Simulation summary

| Compound | Symmetry | Method | Electronic DOS in a window of about ±0.2 eV centered on the Fermi energy [states/eV per atom] |
|---|---|---|---|
| Ba3PtN | Pm-3m | LAK | 0.478 |
| hexagonal Sr-Zn-Ag compound SrZn3Ag2 | #191 | OFR2 | 0.471 |